Calculated properties

## tetragonal MnFe₂Pt₂Pd₅ in P4mm, #99, -2.4% equibiaxial strain in (001), other strain components zero
GGA-PBEsol results
DOS within ~0.2 eV of EF: 1.019 states/eV per atom
spin polarisation of the electronic states near the Fermi level: -17.85 %
maximum atom-resolved spin moment: 3.563 μ_B
mean in-plane normal stress in the tension-positive convention: -12.23 GPa

## hexagonal RbY₂TlSe₄ in P6̄m2, #187, +2% equibiaxial strain in (112̄0), other strain components zero
SG4 results
calculated band gap: 1.61 eV

## monoclinic TiNiAl₆ in C2/m, #12, under an applied pressure of 5 GPa
r2SCAN+rVV10 results
DOS within ~0.2 eV of EF: 0.369 states/eV per atom

## orthorhombic VCu₂ in Immm, #71
PET-OMat-S (machine-learned potential) results
heat of formation: 0.12 eV/atom

## tetragonal La₂Sn₂O₅Se₂ in I4/mmm, #139
HSE06 results
strong optical absorption onset E_onset at 10 μm⁻¹: 2.737 eV
reflectance (589 nm): 19.70 %
optical constant n at 589 nm: 2.576
extinction coefficient k at 589 nm: 0.210
optical constant n at 193 nm: 2.472
extinction coefficient k at 193 nm: 1.391

## Cr3As2O8 in P-1
PBEsol+DMFT results
remark: not the ground state
largest long-lived d-shell local moment in the paramagnetic state: 3.911 μ_B
highest instantaneous on-site magnetic moment of the d electrons: 3.962 μ_B

## TaV5Rh2 in P-4m2
SCAN results
mean atomic volume: 13.8 Å³/atom

## monoclinic ZrScNi₇ in Cm, #8
SevenNet-l3i5 (machine-learned potential) results
heat of formation: -0.45 eV/atom

## orthorhombic NaAgO₂ in Pmmm, #47
LDA (VWN) results
remark: doubtful: the gap is so narrow that the bands may be inverted
me*: 0.58 m₀

## rhombohedral CdGa₄Sb₄S in R3m, #160, under uniaxial strain of +1.6% in the [112̄0] direction
WC results
mean atomic volume: 28.6 Å³/atom

## orthorhombic In₂B₃N₄As in Imm2, #44, (001)-plane biaxial strain: +3%
N12 results
remark: doubtful: the k-mesh, or the interpolation on it, may be too coarse
DOS within ~0.2 eV of EF: 0.235 states/eV per atom

## tetragonal Zr₃Au₂ in I4/mmm, #139
GGA-PBEsol results
mean atomic volume: 19.9 Å³/atom

## tetragonal Mg₃Cd₂ZnTe₆ in P4̄m2, #115, under uniaxial strain of +1% in the [001] direction
r²SCAN results
mean atomic volume: 33.4 Å³/atom

## rhombohedral Hf₂LuCo₉ in R3̄m, #166
r²SCAN results
calculated band gap: 0.00 eV

## rhombohedral ordered In₀.₇₅Ga₀.₂₅N in R3̄m, #166, under an applied pressure of 7.5 GPa
HSE06 results
calculated band gap: 1.76 eV

## Bi2CF2 in P-3m1
rVV10 results
calculated band gap: 0.00 eV

## hexagonal V₄AuAlB₂ in P6̄m2, #187
LDA results
heat of formation: -0.29 eV/atom

## triclinic CuFeBr₂I₂ in P1, #1, +2% equibiaxial strain in (010), other strain components zero
GGA-PBEsol results
net magnetization: 0.00 μB per atom

## Co3AgAl4 in Im-3m
r²SCAN results
calculated band gap: 0.00 eV

## rhombohedral MgTiN₂ in R3̄m, #166
r²SCAN results
heat of formation: -1.57 eV/atom

## Co2NiSn in P4/mmm
GAM results
DOS within ~0.2 eV of EF: 1.691 states/eV per atom
average electron speed at the Fermi level: 1.815 10⁵ m/s
spin polarisation of the electronic states near the Fermi level: -71.63 %
maximum atom-resolved spin moment: 1.638 μ_B

## monoclinic NaMg₂InSe₄ in C2, #5
r2SCANh results
remark: doubtful: it includes the strain energy of another functional's geometry
total energy with respect to the I4̄2m-ordered phase: 12.72 meV per atom

## monoclinic Ni₃SbI₃ in Pm, #6
GGA-PBEsol results
heat of formation: -0.11 eV/atom

## tetragonal PtNiCu₃Al₅ in P4mm, #99
GGA-PBEsol results
DOS within ~0.2 eV of EF: 0.228 states/eV per atom

## tetragonal FePt₄Pd₃ in I4/mmm, #139
MACE-MPA-0 (machine-learned potential) results
heat of formation: -0.13 eV/atom

## tetragonal Nb₃Pd₄ in I4/mmm, #139
MACE-MPA-0 (machine-learned potential) results
heat of formation: -0.31 eV/atom

## monoclinic SnFBr in C2/m, #12
TASK results
me*: 0.59 m₀

## trigonal VTi₂Si₃C₆ in P3m1, #156, under an applied pressure of 6 GPa
TASK results
calculated band gap: 0.00 eV

## BaLaAlO4 in I4mm
MS-PBEl results
remark: doubtful: it includes the strain energy of another functional's geometry
heat of formation: -3.05 eV/atom

## orthorhombic MgCdZnHgTe₄ in Pmm2, #25, uniaxially strained by +2% along [010], zero transverse strain
r²SCAN results
mean distance to the closest neighbouring atom: 2.783 angstrom
distance from tellurium to the closest atom in its first coordination shell: 2.692 angstrom
d_max from Te to its first coordination shell: 2.854 angstrom

## tetragonal YCuZnIn₂ in I4mm, #107
r²SCAN results
DOS within ~0.2 eV of EF: 0.385 states/eV per atom

## orthorhombic HfZr₂N in Cmmm, #65
GGA-PBEsol results
heat of formation: -1.04 eV/atom